First-principles data

[ωB97M-V//ωB97X-D3(BJ)] gaseous Ir(Me-amd), name: (N,N'-dimethylacetamidinato)iridium: Ir 5d contribution to the hole orbital after ionisation without geometry relaxation = 78 %, N 2p contribution to the hole orbital after ionisation without geometry relaxation = 18 %, rms radius of the orbital vacated by ionization without geometry relaxation = 1.4 Å
[ωB97M-V//ωB97X-D3(BJ)] gaseous IrI(CO)2, name: dicarbonyliodoiridium: Ir 5d contribution to the hole orbital after ionisation without geometry relaxation = 79 %, Ir 6s contribution to the hole orbital after ionisation without geometry relaxation = 17 %, rms radius of the orbital vacated by ionization without geometry relaxation = 1.2 Å
[ωB97M-V//ωB97X-D3(BJ)] gaseous Ir(CO)(CNMe), name: carbonyl(methyl isocyanide)iridium: Ir 5d contribution to the hole orbital after ionisation without geometry relaxation = 49 %, Ir 6s contribution to the hole orbital after ionisation without geometry relaxation = 47 %, rms radius of the orbital vacated by ionization without geometry relaxation = 1.5 Å
[ωB97M-V//ωB97X-D3(BJ)] gaseous Ir(dmae), name: (2-dimethylaminoethoxo)iridium: Ir 5d contribution to the hole orbital after ionisation without geometry relaxation = 79 %, O 2p contribution to the hole orbital after ionisation without geometry relaxation = 15 %, rms radius of the orbital vacated by ionization without geometry relaxation = 1.4 Å
[ωB97M-V//ωB97X-D3(BJ)] gaseous Ir(CO)3(NO), name: tricarbonyl(nitrosyl)iridium: Ir 5d contribution to the hole orbital after ionisation without geometry relaxation = 34 %, O 2p contribution to the hole orbital after ionisation without geometry relaxation = 26 %, N 2p contribution to the hole orbital after ionisation without geometry relaxation = 12 %, C 2s contribution to the hole orbital after ionisation without geometry relaxation = 11 %, C 2p contribution to the hole orbital after ionisation without geometry relaxation = 11 %, proportion of the orbital vacated on vertical ionisation lying outside the occupied shells of the free atoms = 5 %
[ωB97M-V//ωB97X-D3(BJ)] gaseous Ir(iPr-amd)(CO), name: carbonyl(N,N'-diisopropylacetamidinato)iridium: Ir 5d contribution to the hole orbital after ionisation without geometry relaxation = 59 %, N 2p contribution to the hole orbital after ionisation without geometry relaxation = 34 %, C 2p contribution to the hole orbital after ionisation without geometry relaxation = 4 %, rms radius of the orbital vacated by ionization without geometry relaxation = 1.7 Å
[ωB97M-V//ωB97X-D3(BJ)] gaseous IrCp(PMe3), name: (cyclopentadienyl)(trimethylphosphine)iridium: Ir 5d contribution to the hole orbital after ionisation without geometry relaxation = 36 %, C 2p contribution to the hole orbital after ionisation without geometry relaxation = 29 %, Ir 6s contribution to the hole orbital after ionisation without geometry relaxation = 25 %, proportion of the orbital vacated on vertical ionisation lying outside the occupied shells of the free atoms = 6 %, rms radius of the orbital vacated by ionization without geometry relaxation = 1.9 Å
[ωB97M-V//ωB97X-D3(BJ)] gaseous IrClBr2, name: dibromochloroiridium: Ir 5d contribution to the hole orbital after ionisation without geometry relaxation = 63 %, Br 4p contribution to the hole orbital after ionisation without geometry relaxation = 34 %, rms radius of the orbital vacated by ionization without geometry relaxation = 1.7 Å
[ωB97M-V//ωB97X-D3(BJ)] gaseous Ir(dmae)2, name: bis(2-dimethylaminoethoxo)iridium (remark: spin-contaminated): Ir 5d contribution to the hole orbital after ionisation without geometry relaxation = 68 %, O 2p contribution to the hole orbital after ionisation without geometry relaxation = 27 %, rms radius of the orbital vacated by ionization without geometry relaxation = 1.5 Å
[ωB97M-V//ωB97X-D3(BJ)] gaseous IrCl2Br, name: bromodichloroiridium: Ir 5d contribution to the hole orbital after ionisation without geometry relaxation = 62 %, Br 4p contribution to the hole orbital after ionisation without geometry relaxation = 33 %, Cl 3p contribution to the hole orbital after ionisation without geometry relaxation = 5 %, rms radius of the orbital vacated by ionization without geometry relaxation = 1.7 Å
[ωB97M-V//ωB97X-D3(BJ)] gaseous IrI2, name: iridium diiodide: Ir 5d contribution to the hole orbital after ionisation without geometry relaxation = 58 %, Ir 6s contribution to the hole orbital after ionisation without geometry relaxation = 35 %, I 5p contribution to the hole orbital after ionisation without geometry relaxation = 7 %, rms radius of the orbital vacated by ionization without geometry relaxation = 1.4 Å
[ωB97M-V//ωB97X-D3(BJ)] gaseous IrO2Cl, name: chlorodioxoiridium: Ir 5d contribution to the hole orbital after ionisation without geometry relaxation = 43 %, Cl 3p contribution to the hole orbital after ionisation without geometry relaxation = 38 %, O 2p contribution to the hole orbital after ionisation without geometry relaxation = 18 %, rms radius of the orbital vacated by ionization without geometry relaxation = 1.7 Å
[ωB97M-V//ωB97X-D3(BJ)] gaseous Ir(acac)(chd), name: (acetylacetonato)(1,3-cyclohexadiene)iridium: Ir 5d contribution to the hole orbital after ionisation without geometry relaxation = 86 %, Ir 6s contribution to the hole orbital after ionisation without geometry relaxation = 9 %, rms radius of the orbital vacated by ionization without geometry relaxation = 1.2 Å
[ωB97M-V//ωB97X-D3(BJ)] gaseous IrBr3, name: iridium tribromide: Ir 5d contribution to the hole orbital after ionisation without geometry relaxation = 64 %, Br 4p contribution to the hole orbital after ionisation without geometry relaxation = 36 %, rms radius of the orbital vacated by ionization without geometry relaxation = 1.7 Å